Task: estimate the DFT (PBEsol) result for Pd2Au5AgHg (P-1) (P-1 order with 0% unlike pairs).
Answer: mean density of states in a window of roughly ±0.4 eV centred on E_F 0.338 states/eV per atom and total energy with respect to the Cm-ordered phase 0.905 meV/atom

Q: What does PET-OMat-S (machine-learned potential) give for Hf2ZrCo9 (R-3m) (remark: without LO-TO splitting)?
A: The top zone-centre optical mode is 330 1/cm.